First-principles data

amorphous InGaZnO4 generated with a cooling rate of 270 K/ps, Zn atom (bonded to 4 O; 3.15 Å from the defect) at an O vacancy (charge +2; the missing O was bonded to 2 In and 2 Zn; nearest metals In at 2.4 Å, Zn at 2.4 Å, In at 2.4 Å, Zn at 2.5 Å and Zn at 3.2 Å) by HSE06 on r2SCAN geometries (remark: such values missed their lab check; a learned potential made the glass) → quadrupole coupling C_Q of ⁶⁷Zn 13.8 MHz